C dangling bond (backed by three C, a C on a Si site of the top layer) with added SH near the interface of SiO2 on the polar faces of 4H-SiC (model 4), 1.1 Å into the 4H-SiC from interface 1, the Si face, (0001), of 4H-SiC against SiO2 | HISS (remark: one site in one model; the site was built around H, so may be tight; a lower structure may be missing; its depth differs with its charge; not checked against measurements) | passivation reaction energy (negative if exothermic) exchanging atoms with orthorhombic S8 and H2 molecules (Fermi level at mid-gap of 4H-SiC) -0.57 eV | defect passivation reaction energy from H2S evolving 1/2 H2, exothermic negative, EF at midgap of 4H-SiC -0.07 eV